{"compound": "amorphous SiO2 with 4.1×10¹⁴ OH/cm²", "system": "reaction [C4H10O3P]* + Mo(CO)6 → [C4H10O3P]Mo(CO)5* + CO at a full inhibitor layer of butylphosphonic acid (bound by BuPO3H2 + OH* → PC4H10O3* + H2O; 3.4 per nm²), less one molecule per cell,, 1.45 nm² cell, gas at 10 Pa", "method": "transition-state theory on rev-vdW-DF2//r²SCAN+rVV10", "remark": "not checked against measurements; an unconfirmed saddle; one patch of a glass that a learned potential made; the separated products may be too high; the slab has a lower form; with estimated vibrations", "log10 of the net rate per site in s⁻¹ at 150 °C, for this reaction in the absence of competing ones": -7.2, "log10 of the net rate per site in s⁻¹ at 250 °C, for this reaction in the absence of competing ones": -5.9, "log10 of the net rate per site in s⁻¹ at 350 °C, for this reaction in the absence of competing ones": -4.9}
{"compound": "clean W(110)", "system": "reaction HexSH → C6H13S* + H* (by C-H scission; HexSH = hexanethiol), 1.13 nm² cell, gas at 10 Pa", "method": "transition-state theory on rev-vdW-DF2//r²SCAN+rVV10", "remark": "this method missed its lab check on sticking probabilities; with estimated vibrations", "log10 of the net rate per site in s⁻¹ at 150 °C, for this reaction in the absence of competing ones": 4.3, "log10 of the net rate per site in s⁻¹ at 250 °C, for this reaction in the absence of competing ones": 4.3, "log10 of the net rate per site in s⁻¹ at 350 °C, for this reaction in the absence of competing ones": 4.3, "log10 of the net rate per site in s⁻¹ at 450 °C, for this reaction in the absence of competing ones": 4.3}
{"compound": "amorphous Si3N4 with 4.3 NH2 and 4.3 NH per nm²", "system": "reaction N-H* + Hf(MeCp)2Me2 → N-Hf(MeCp)2Me* + CH4 (Hf(MeCp)2Me2 = dimethylbis(methylcyclopentadienyl)hafnium) at a full inhibitor layer of acetylacetone (enol) (bound by Hacac + NH2* → C5H7O2* + NH3; 3.4 per nm²), 1.16 nm² cell, gas at 10 Pa", "method": "transition-state theory on HSE06-D3(BJ)//r²SCAN+rVV10", "remark": "not checked against measurements; from a constrained structure, not a true saddle; its edge-sharing tetrahedra may be unusually reactive; one patch of a glass that a learned potential made; the final products' energy is unknown; the slab has a lower form; with estimated vibrations", "log10 of the net rate per site in s⁻¹ at 150 °C, for this reaction in the absence of competing ones": -97.0, "log10 of the net rate per site in s⁻¹ at 250 °C, for this reaction in the absence of competing ones": -79.1, "log10 of the net rate per site in s⁻¹ at 350 °C, for this reaction in the absence of competing ones": -66.9}
{"compound": "amorphous Al2O3 with 7.2×10¹⁴ OH/cm²", "system": "reaction O-H* + MoCl5 → O-MoCl4* + HCl at a full inhibitor layer of ethanol (bound by EtOH + OH* → C2H5O* + H2O; 5.4 per nm²), less one molecule per cell,, 1.11 nm² cell, gas at 10 Pa", "method": "transition-state theory on rev-vdW-DF2//r²SCAN+rVV10", "remark": "not checked against measurements; from a constrained structure, not a true saddle; one patch of a glass that a learned potential made; the slab has a lower form; with estimated vibrations", "log10 of the net rate per site in s⁻¹ at 250 °C, for this reaction in the absence of competing ones": -12.5, "log10 of the net rate per site in s⁻¹ at 400 °C, for this reaction in the absence of competing ones": -10.3, "log10 of the net rate per site in s⁻¹ at 550 °C, for this reaction in the absence of competing ones": -8.8}
{"compound": "clean Ru(0001)", "system": "reaction HfCpCl3 → Hf(C5H5)Cl2* + Cl* (HfCpCl3 = trichloro(cyclopentadienyl)hafnium) at a full inhibitor layer of acetic acid (bound by AcOH → C2H3O2* + ½ H2; 7.6 per nm²), less one molecule per cell,, 1.57 nm² cell, gas at 10 Pa", "method": "transition-state theory on optB88-vdW//r²SCAN+rVV10", "remark": "not checked against measurements; from a constrained structure, not a true saddle; the final products' energy is unknown; the inhibitors move aside, over an unknown barrier; with estimated vibrations", "log10 of the net rate per site in s⁻¹ at 150 °C, for this reaction in the absence of competing ones": -33.1, "log10 of the net rate per site in s⁻¹ at 250 °C, for this reaction in the absence of competing ones": -27.2, "log10 of the net rate per site in s⁻¹ at 350 °C, for this reaction in the absence of competing ones": -23.1}